DFT results

HSE06 run on AgSb₂S₄ (space group C2/c, monoclinic) finished: calculated band gap including spin-orbit coupling = 0.00 eV